DFT results

[r²SCAN] Sc3InO6(10-14) surface (R3, rhombohedral): surface energy per unit area = 1.61 J/m^2
[r2SCAN+rVV10] LiBe3NOF8(11-20) surface (R3, rhombohedral): surface energy per unit area = 0.29 J/m^2